Calculated properties

[RPBE on r2SCAN geometries] RhSi in Pnma, orthorhombic, niobium impurity atoms dissolved, rich limits set by the pure elements or spontaneous vacancies, ignoring other compounds (remark: not checked against measurements): equilibrium interstitial diffusion activation energy Q in the Rh-rich limit, measured from its lowest-energy site = 3.93 eV, equilibrium interstitial diffusion activation energy Q in the Si-rich limit, measured from its lowest-energy site = 4.38 eV